First-principles data

Crystal; Symmetry; Case; Functional; Harmonic mean of the directional hole effective masses [mₑ]
Al2InF9; P4/mmm; pressurized to 6 GPa; mBJ; 3.495